DFT results

| Crystal | Case | Theory | Remark | Result |
|---|---|---|---|---|
| atomic Cu adsorbed on Cu(111) | - | rev-vdW-DF2 | this method missed its lab check | formation energy (against Cu(s)) 0.81 eV |
| Al(N(CH3)2)(EtCp) adsorbed on Al/Co-terminated CoAl(110) | - | optB88-vdW//rev-vdW-DF2 | the same calculation in rev-vdW-DF2 missed its lab check | formation energy (against Al(s), CH4(g), NH3(g) and H2(g)) 5.71 eV |
| CHCC_ads on tungsten (110) | - | rev-vdW-DF2 | this method missed its lab check | formation energy (against CH4(g) and H2(g)) 2.41 eV |
| Ru(acac)2(CO) adsorbed on Ru(0001) | acac: acetylacetonate | rev-vdW-DF2 | this method missed its lab check | formation energy (against Ru(s), CH4(g), H2O(g) and H2(g)) 9.40 eV |
| Nb(CH2)(CH3) on the Si-terminated (10-12) surface of NbSi2 | - | optB88-vdW//rev-vdW-DF2 | the same calculation in rev-vdW-DF2 missed its lab check | formation energy (against Nb(s), CH4(g) and H2(g)) 0.86 eV |
| F on O's site in amorphous Ga-Zn oxide (Ga:Zn = 1:1) | at an O site originally bonded to Ga at 1.83 Å, Ga at 1.88 Å, Zn at 1.99 Å, Fermi level at the conduction band minimum, against ½F2 and ½O2 | HSE06 (relaxed in HSE06) | a learned potential made the glass; not checked against measurements; one site in one model; includes a lasting rearrangement of the glass | formation energy (charge -1) 0.01 eV |
| F on O's site in amorphous In-Ga-Zn oxide (In:Ga:Zn = 1:3:2) | at an O site originally bonded to Ga at 1.86 Å, Ga at 1.87 Å, Ga at 2.19 Å, In at 2.30 Å, Fermi level at the conduction band minimum, against ½F2 and ½O2 | HSE06 (relaxed in HSE06) | a learned potential made the glass; not checked against measurements; one site in one model; the ion has left its site, so it's more like an interstitial near a neutral vacancy | formation energy (charge -1) 0.04 eV |
| CH3NH/β-Mo2N(001) (mixed Mo/N termination) | - | RPBE//rev-vdW-DF2 | the same calculation in rev-vdW-DF2 missed its lab check | formation energy (against CH4(g), NH3(g) and H2(g)) 0.74 eV |
| N_O in amorphous In-Ga oxide (In:Ga = 1:5) | for E_F at the conduction band minimum and ½N2 and ½O2 reservoirs, at the oxygen site formerly bound to gallium at 1.82 and 1.85 Å and indium at 2.13 Å | DFT-r2SCAN | a learned potential made the glass; not checked against measurements, and a related check on crystals missed; a single hole may be bound too weakly; one site in one model | formation energy (charge 0) 4.63 eV |
| Ta(NH2)I5 adsorbed on the N termination of epsilon-TaN(10-11) | - | rev-vdW-DF2 | this method missed its lab check; some starts fell apart, so it may be short-lived | formation energy (against Ta(s), HI(g), NH3(g) and H2(g)) -7.90 eV |
| O interstitial near the amorphous Al2O3/bixbyite In2O3(001) interface | 1.9 Å into the amorphous Al2O3 from interface 2, bonded to 2 Al + 1 In at charge +2, bonded to 4 Al at charge -2, Fermi level at the VBM of bixbyite In2O3, against O2 molecules | HISS | one site in one model; the defect moves or rebonds away from this site; its depth differs with its charge; not checked against measurements | formation energy (charge +1) -0.34 eV; formation energy (charge -1) 4.30 eV |
| F occupying the oxygen site in underdense a-InGaZnO4 (ρ = 5.24 g cm⁻³) | 3-site average, defect anion coordination 1 Ga + 1 Zn, E_F = E_C, chemical potentials from ½F2 and ½O2 | DFT-HSE06 | a learned potential made the glass; not checked against measurements; some of its traps are shallow in r2SCAN, and may ionise in a larger cell | formation energy (charge -1) 0.57 eV |
| CH2CHCC_ads on molybdenum (110) | - | optB88-vdW//rev-vdW-DF2 | the same calculation in rev-vdW-DF2 missed its lab check | formation energy (against CH4(g) and H2(g)) 2.84 eV |
| fluorine substituting for oxygen in amorphous indium gallium zinc oxide (In:Ga:Zn = 1:1:4) | E_F = E_C, μ = ½E(F2) and ½E(O2), site with original d(O–Ga) = 1.84 Å, d(O–Zn) = 1.92 Å, d(O–In) = 2.17 Å | DFT-HSE06 | a learned potential made the glass; not checked against measurements; one site in one model | formation energy (charge +1) -1.13 eV; formation energy (charge -1) 0.10 eV |
| TiCl adsorbed on Si/Ti-terminated C54-TiSi2(131) (axes a < b < c) | - | r2SCAN+rVV10//rev-vdW-DF2 | the same calculation in rev-vdW-DF2 missed its lab check | formation energy (against Ti(s), HCl(g) and H2(g)) -2.55 eV |
| AlH(hfac) adsorbed on Rh(111) | hfac: hexafluoroacetylacetonate | rev-vdW-DF2 | this method missed its lab check | formation energy (against Al(s), H2O(g), CH4(g), HF(g) and H2(g)) 5.49 eV |